Compound & Symmetry & Method & Remark & Result & expt. \\
\hline
LaMg2Rh & Cmcm & r²SCAN & - & stiffness matrix element C$_{44}$ 30.0 GPa; stiffness matrix element C$_{55}$ 42.4 GPa; stiffness matrix element C$_{66}$ 10.9 GPa & - \\
LaCu2Zn & R-3m & r²SCAN & - & bandwidth of hyperbolic dispersion 0.00 eV; mean ε2 over 800–2500 nm (interband only, no Drude term) 34 & - \\
C$_{13}$H$_{12}$ClCuN$_{9}$S & Cmc2$_{1}$, orthorhombic & HSE & - & max abs(m) in Cu atomic spheres 0.76 μB & - \\
Co$_{3}$As & Cmcm, orthorhombic & r²SCAN & - & number of 3d electrons per cobalt atom in filled states 7.8; Co 3d-band center vs. E$_{F}$ (occupied states) -2.51 eV; number of 4s electrons per arsenic atom in filled states 1.7; As 4s-band center vs. E$_{F}$ (occupied states) -12.42 eV; number of 4p electrons per arsenic atom in filled states 3.9; As 4p-band center vs. E$_{F}$ (occupied states) -5.06 eV & - \\
Hf$_{5}$CoRh$_{4}$ & P4/mmm, tetragonal & r²SCAN & - & enthalpy of formation -0.8 eV per atom & - \\
Ba$_{2}$IrZn$_{3}$Sn$_{4}$ & P$\bar{4}$m2, tetragonal & r²SCAN & - & interband contribution to ε$_{2}$ at 0.5 eV 60; interband contribution to ε$_{2}$ at 0.75 eV 41; interband contribution to ε$_{2}$ at 1 eV 36; interband contribution to ε$_{2}$ at 1.25 eV 18; interband contribution to ε$_{2}$ at 1.5 eV 17; interband contribution to ε$_{2}$ at 2 eV 17 & - \\
TbPo & Fm$\bar{3}$m, cubic & r2SCAN+rVV10 & metallic, and in good metals electrons carry most of the heat & B/G 3.71; longitudinal elastic wave velocity (v$_{l}$) 2.94 km s⁻¹; shear sound velocity 1.31 km s⁻¹; average acoustic velocity 1.48 km s⁻¹; T$_{D}$ 140 K; minimum lattice thermal conductivity κ$_{min}$ 0.31 W/m·K & - \\
chromium manganese carbide (Cr2MnC) & Cmcm, orthorhombic & r²SCAN & - & DOS at the Fermi level 0.75 per eV per atom & - \\
La$_{5}$Rh$_{2}$Ge$_{5}$ & C2/m, monoclinic & r²SCAN & - & number of 4s electrons per germanium atom in filled states 1.4; Ge 4s-band center vs. E$_{F}$ (occupied states) -8.17 eV; number of 4p electrons per germanium atom in filled states 2.8; Ge 4p-band center vs. E$_{F}$ (occupied states) -2.03 eV & - \\
C$_{13}$H$_{13}$Cl$_{3}$N$_{2}$OPt & P$\bar{1}$, triclinic & r2SCAN+rVV10 & - & average Bader charge of N -1.26 e; average Bader charge of H 0.10 e; average Bader charge of Pt 1.08 e; average Bader charge of C 0.22 e; average Bader charge of O -1.21 e; average Bader charge of Cl -0.47 e & - \\
BaInSb & Cm, monoclinic & r2SCAN+rVV10 & - & mean atomic volume 35 Å³/atom & - \\
Cs$_{2}$Mg$_{2}$BiP & P4mm, tetragonal & HSE & - & theoretical direct gap E$_{g}$^dir 1.45 eV; theoretical band gap with SOC 0.89 eV; theoretical smallest direct gap including spin–orbit coupling (SOC) 0.97 eV & - \\
Mg$_{2}$NiPt & Fm$\bar{3}$m, cubic & r²SCAN & - & Re ε$_{r}$ at 633 nm wavelength -12; imaginary part of the dielectric constant at a wavelength of 633 nm 16 & - \\
terbium ruthenium silicide (TbRu2Si2) & I4/mmm, tetragonal & r²SCAN & - & plasma frequency 4.81 eV; r.m.s. Fermi speed 5.99 ×10⁵ m/s; ρ$_{0λ}$ product 13.3 ×10⁻¹⁶ Ω m²; ħω_p,min 4.25 eV; largest principal value of ω$_{p}$ 5.75 eV; resistivity–mean free path product along the best axis 9.66 ×10⁻¹⁶ Ω m² & - \\
RbTlPbO$_{3}$ & P2$_{1}$/m, monoclinic & r²SCAN & - & enthalpy of formation -1.1 eV per atom & - \\
CaPdGa & Pbcm, orthorhombic & r²SCAN & - & resistivity × MFP, worst axis 45.3 ×10⁻¹⁶ Ω m² & - \\
Ba$_{2}$CrO$_{3}$F & P4/nmm, tetragonal & r2SCAN+U & - & enthalpy of formation -3.0 eV per atom & - \\
HfNi$_{3}$Ga$_{2}$ & P6$_{3}$/mmc, hexagonal & r²SCAN & - & interband contribution to ε$_{2}$ at 0.5 eV 83; interband contribution to ε$_{2}$ at 0.75 eV 37; interband contribution to ε$_{2}$ at 1 eV 26; interband contribution to ε$_{2}$ at 1.25 eV 17; interband contribution to ε$_{2}$ at 1.5 eV 13; interband contribution to ε$_{2}$ at 2 eV 18 & - \\
ordered SnTe$_{0.5}$Se$_{0.5}$ & R3m, rhombohedral & r2SCAN+rVV10 & - & Re ε$_{r}$ at 633 nm wavelength 26; imaginary part of the dielectric constant at a wavelength of 633 nm 16 & - \\
Ti$_{3}$PdZn$_{2}$ & P4mm, tetragonal & r²SCAN & - & μ_0M_s 0.028 T; electron spin polarisation at ε$_{F}$ -4 % & - \\
Zn$_{3}$Ga$_{7}$ & C2/m, monoclinic & r²SCAN & - & mean atomic volume 17 Å³/atom & - \\
Sc$_{4}$AuGeC$_{2}$ & P$\bar{6}$m2, hexagonal & r²SCAN & - & unscreened intraband plasma energy 3.47 eV; lowest of the three principal unscreened plasma energies 0.92 eV; position of the lowest plasmon resonance 12.69 eV; percentage of solar radiation absorbed by an opaque slab 49 %; luminous transmittance of a 10 nm thick film 22 %; bandwidth of hyperbolic dispersion 0.28 eV & - \\
PdAu6In2 & C2/m & r²SCAN & - & number of 5p electrons per indium atom in filled states 2.3; In 5p-band center vs. E$_{F}$ (occupied states) -4.34 eV & - \\
Ni$_{5}$RhIn$_{3}$Sn$_{3}$ & Pmm2, orthorhombic & HSE & - & theoretical energy gap 0.0 eV & - \\
NaMnBO3 & C2/c & r2SCAN+U & - & site-averaged Mn spin moment (incl. induced contributions) 5 μB & - \\
(C$_{2}$H$_{10}$N$_{2}$)Br$_{2}$ & C2/m, monoclinic & HSE & - & theoretical direct gap E$_{g}$^dir 5.97 eV; theoretical band gap with SOC 5.81 eV & - \\
FeCrF$_{5}$ & P$\bar{1}$, triclinic & HSE & - & max abs(m) in Fe atomic spheres 3.41 μB; max abs(m) in Cr atomic spheres 2.41 μB & - \\
Y$_{6}$MgSi$_{2}$S$_{14}$ & P3, trigonal & r²SCAN & - & electron DOS mass m$_{de}$ 1.4 m₀; 300 K effective density of conduction-band states N$_{C}$ 4.1e+19 cm⁻³; energy separation between the two lowest conduction bands 0.42 eV; hole effective mass 2.4 m₀; valence band DOS mass 4.1 m₀; valence band effective density of states N$_{v}$ at 300 K 2e+20 cm⁻³ & - \\
MnCr$_{2}$VO$_{8}$ & Cmmm, orthorhombic & r2SCAN+U & - & resistivity × MFP, worst axis 56.8 ×10⁻¹⁶ Ω m²; degree of transport spin polarisation 100 % & - \\
AuSb$_{2}$ & P$\bar{3}$m1, trigonal & r2SCAN+rVV10 & - & enthalpy of formation 0.0 eV per atom & AuSb2 (Pa-3): formation enthalpy = -19.5 kJ/mol, or -0.0674 eV/atom (298 K) \\
RbLiMnBr$_{4}$ & P2$_{1}$/m, monoclinic & r2SCAN+U+rVV10 shifted to the HSE06 gap & - & refractive index n$_{b}$ at 589 nm 1.77; 589 nm refractive index for polarization 17° off the c-axis 1.77; refractive index at 589 nm in a direction 31° from the a axis 1.81 & - \\
Th$_{2}$N$_{3}$H & P3m1, trigonal & r²SCAN & - & number of 1s electrons per hydrogen atom in filled states 0.3; VBM-referenced center of mass of the occupied H 1s partial DOS -5.55 eV & - \\